DFT results

With BEEF-vdW (Quantum ESPRESSO), we obtain for chemisorbed oxygen on Nb(110) with +1.7% lattice strain an E<sub>ads</sub>(O) at 1/4 ML of -4.90 eV, an adsorbate-induced work function change at 1/4 ML of -0.08 eV and a perpendicular O–substrate stretch at θ = 1/4 ML of 459 cm^-1.

With PET-MAD (a learned potential), we obtain for oxygen on a monolayer of Pt on Ru(0001), after 1000 L of O2 at 450 K an adsorption energy E<sub>ads</sub> of the final O adatoms of -0.785 eV and a mean ΔE<sub>ads</sub> per adsorbed O atom of -1.30 eV.

Calculations on C hopping along Si³⁺-O-Si⁴⁺ at a Si(110)/SiO2 interface, model A (across 12: Si-O-Si 141°) at -0.1% strain with PET-MAD (a learned potential) yield a form. energy w.r.t. the atom in c-Si of 4.40 eV and an activation barrier E<sub>a</sub> for the diffusion jump of 0.766 eV.

Calculations on chemisorbed oxygen on Co(0001) with +7% lattice strain with BEEF-vdW (Quantum ESPRESSO) yield an E<sub>ads</sub>(O) at 1/4 ML of -2.87 eV, an oxygen adsorption energy for the coverage step from 1/4 to 1/2 ML of -2.20 eV, a differential O adsorption energy from 1/2 to 1 ML of -1.39 eV and an adsorbate-induced work function change at 1/4 ML of 0.44 eV.

Calculations on O<sub>2</sub> on Ir(111) with 3/8 ML of preadsorbed O away from the pair with BEEF-vdW (Quantum ESPRESSO) yield a barrier to O<sub>2</sub> dissociation of 0.00 eV, an energy change on dissociative chemisorption of O<sub>2</sub> of -1.89 eV and a surface work function (WF) before interaction with the incident O<sub>2</sub> of 6.31 eV.

With a tunnelling model on HSE06 + SOC, we obtain for B substituting for Si in plane 2 (site 1, 4 Si neighbors) at the a-Zr<sub>0.50</sub>Si<sub>0.50</sub>/Si interface, sample 3 a log10(contact resistivity in ohm-cm²) of -8.81.

Calculations on a (31-40) grain boundary in Ru with its roomy atom taken out with PET-MAD (a learned potential) yield a ΔE<sub>seg</sub> per defect of -0.0192 eV, a specific grain-boundary energy of 2.41 J/m2 and an excess free volume of 0.560 Å.

Calculations on the Cu Σ5(210) STGB with r2SCAN (our DFT code, on a learned potential's structure) yield a RA of 0.1417 fΩ m².

With B3LYP-D4 (PySCF, basis: jun-cc-pV(Q+d)Z), we obtain for a single molecule of F<sub>2</sub>(H<sub>3</sub>C)Si-OSiF<sub>3</sub> a bond energy E(Si–O) of 6.315 eV and a ΔE<sub>rxn</sub> (with CF radical) of -0.917 eV.

Calculations on sample 14 of silicon contacted by amorphous Ti<sub>0.50</sub>Si<sub>0.50</sub> with the Si atom at site 4 of plane 2 (adjacent to 3 Ti and 3 Si) replaced by Sb with a tunnelling model on r2SCAN (VASP, relaxed, spin orbit: False) yield a log10(contact resistivity in ohm-cm²) of -9.31.

With HSE06 + SOC, we obtain for Sn substituting for Si in plane 4 (site 1, 4 Si neighbors) at the a-Mo<sub>0.33</sub>Si<sub>0.67</sub>/Si interface, sample 3 a dopant segregation energy referenced to the bulk of 0.324 eV and a ΔΦ<sub>Bn</sub> of -0.0622 eV.

With r2SCAN (VASP, relaxed), we obtain for In substituting for Si in plane 2 (site 3, 4 Si neighbors) at the a-Zr<sub>0.50</sub>Si<sub>0.50</sub>/Si interface, sample 1 a dopant segregation energy referenced to the bulk of -0.769 eV, a ΔΦ<sub>Bn</sub> of 0.132 eV and a dopant-induced volume change ΔV of 3.96 Å^3.

Calculations on substitutional Se on Si site 2, coordinated by 2 Ti, 1 Ge and 2 Si, in the amorphous layer at the Ti<sub>0.50</sub>(Si,Ge)0.50/Si<sub>0.5</sub>Ge<sub>0.5</sub> interface (wide sample 1) with r2SCAN (VASP, relaxed) yield a dopant segregation energy referenced to the bulk of -2.27 eV, a ΔΦ<sub>Bn</sub> of -0.0976 eV and a dopant-induced volume change ΔV of 0.833 Å^3.

With PET-MAD (a learned potential, unrelaxed), we obtain for B in a void of the film (site 1, with no as neighbours) at a contact of amorphous Hf0.50Si0.50 on Si, sample 3 a dopant segregation energy referenced to the bulk of 1.47 eV.

Calculations on O2 on Re(0001) at -4.5% strain, with oxygen at 3/4 ML with PET-MAD (a learned potential) yield a barrier to O<sub>2</sub> dissociation of 0.00 eV and an energy change on dissociative chemisorption of O<sub>2</sub> of -7.03 eV.

With r²SCAN, we obtain for the Σ3 twist (110) copper grain boundary with C and S substituting for Cu at the expanded and compressed sites, respectively a ΔE<sub>seg</sub> per defect of -0.64 eV, a specific grain-boundary energy of 0.0650 J/m2, an excess free volume of 1.03 Å and a RA of 0.9906 fΩ m².

With PET-MAD (a learned potential), we obtain for oxygen on a monolayer of Ru on Pd on Ru(0001) at +8% strain an E<sub>ads</sub>(O) at 1/4 ML of -4.86 eV, an oxygen adsorption energy for the coverage step from 1/4 to 1/2 ML of -3.86 eV, a differential O adsorption energy from 1/2 to 1 ML of -3.15 eV and a perpendicular O–substrate stretch at θ = 1/4 ML of 350 cm^-1.

With r2SCAN (our DFT code, unrelaxed), we obtain for B substituting for Si in plane 3 (site 1, 4 Si neighbors) at the a-Ti<sub>0.33</sub>Si<sub>0.67</sub>/Si interface, sample 4 a dopant segregation energy referenced to the bulk of -0.3 eV and a ΔΦ<sub>Bn</sub> of 0.718 eV.

With PET-MAD (a learned potential), we obtain for Tl hopping along O-Si⁴⁺-O at a Si(110)/SiO2 interface, model C (around 9: Si-O-Si 133° and 155°) with charge +1 an energy difference for the hop (final minus initial) of 5.53 eV and an activation barrier E<sub>a</sub> for the diffusion jump of 6.32 eV.

Calculations on Ga substituting for Si in atomic plane 2 of the interface between amorphous Ti<sub>0.50</sub>(Si,Ge)0.50 and Si<sub>0.5</sub>Ge<sub>0.5</sub> (site 2, coordinated by 2 Ge and 2 Si, sample 3) with a tunnelling model on r2SCAN (VASP, relaxed) yield a log10(contact resistivity in ohm-cm²) of -9.16.

Calculations on the C-doped Cu Σ9(221) grain boundary (interstitial sites 1 and 2 + open substitutional site) with r2SCAN (our DFT code, relaxing) yield a ΔE<sub>seg</sub> per defect of -1.40 eV, a specific grain-boundary energy of -2.63 J/m2 and an excess free volume of 1.06 Å.

Calculations on the sulfur dopant on germanium site 6 (surrounded by 5 Ti, 1 Ge and 1 Si) in an amorphous Ti<sub>0.50</sub>(Si,Ge)0.50 contact layer on Si<sub>0.5</sub>Ge<sub>0.5</sub> (wide sample 4) with PET-MAD (a learned potential, unrelaxed) yield a dopant segregation energy referenced to the bulk of -1.60 eV.

Calculations on S_Si at the a-Ti<sub>0.50</sub>Si<sub>0.50</sub>/Si contact (plane 4, site 1, 4 Si neighbours, wide sample 9) with a tunnelling model on HSE06 + SOC yield a log10(contact resistivity in ohm-cm²) of -9.36.

With PET-MAD (a learned potential), we obtain for oxygen on a monolayer of Rh on Ir(111) an E<sub>ads</sub>(O) at 1/4 ML of -2.88 eV, an oxygen adsorption energy for the coverage step from 1/4 to 1/2 ML of -2.40 eV, a differential O adsorption energy from 1/2 to 1 ML of -1.29 eV and a perpendicular O–substrate stretch at θ = 1/4 ML of 496 cm^-1.